DFT results

1. Mo (space group Im-3m, #229), I bound to a monovacancy, vacancies in equilibrium, under 1 bar each of HI and H2, if no compound forms: r2SCAN+rVV10 on rescaled r2SCAN geometries (remark: not checked against measurements) log₁₀ ceq (dissolved I atoms per host atom, T = 100 °C) -51.5, log₁₀ ceq (dissolved I atoms per host atom, T = 400 °C) -30.9, log₁₀ ceq (dissolved I atoms per host atom, T = 800 °C) -21.3